{"formula": "Ba5Cr2O7", "sg": "Immm, No. 71", "xc": "r2SCAN", "volume [Å³ per atom]": 17.9}
{"formula": "K2Ti3Sb2Te2", "sg": "P-3m1, No. 164", "xc": "r2SCAN+rVV10", "volume [Å³ per atom]": 29.6}
{"formula": "Sc4Hf3O12", "sg": "R3, No. 146", "xc": "r2SCAN", "volume [Å³ per atom]": 11.5}
{"formula": "BaAg16In16Se16S15", "sg": "P2", "xc": "HSEsol", "volume [Å³ per atom]": 25.8}
{"formula": "Ti10C9Bi", "sg": "P3m1, No. 156", "xc": "r2SCAN", "volume [Å³ per atom]": 11.2}
{"formula": "Li8Te2SeS", "sg": "I4/mmm, No. 139", "xc": "r2SCAN", "volume [Å³ per atom]": 19.8}
{"formula": "YTeBr", "sg": "Pnma, No. 62", "xc": "r2SCAN+rVV10", "volume [Å³ per atom]": 31.5}
{"formula": "LaLu(BO3)2", "sg": "Pmc21, No. 26", "xc": "r2SCAN", "volume [Å³ per atom]": 11.7}
{"formula": "LaPdAsO", "sg": "P4/nmm", "xc": "r2SCAN", "volume [Å³ per atom]": 18.8}
{"formula": "Pd3Se2", "sg": "R32", "xc": "r2SCAN+rVV10", "volume [Å³ per atom]": 18.6}
{"formula": "LiSbS2", "sg": "C2/m, No. 12", "xc": "r2SCAN+D4", "volume [Å³ per atom]": 22.0}
{"formula": "K2Hf3Pd9As3P4", "sg": "Pm, No. 6", "xc": "r2SCAN+rVV10", "volume [Å³ per atom]": 16.9}
{"formula": "PbBi2Sc2SnO12", "sg": "Cmm2", "xc": "r2SCAN+rVV10", "volume [Å³ per atom]": 12.8}
{"formula": "ScRu4Ge2", "sg": "P42/mnm, No. 136", "xc": "PBEsol", "volume [Å³ per atom]": 15.3}
{"formula": "Mn2Pb", "sg": "I4/mmm, No. 139", "xc": "r2SCAN", "volume [Å³ per atom]": 20.2}
{"formula": "Ba2Mo2O4(OH)F7", "sg": "P1", "xc": "r2SCAN", "volume [Å³ per atom]": 14.8}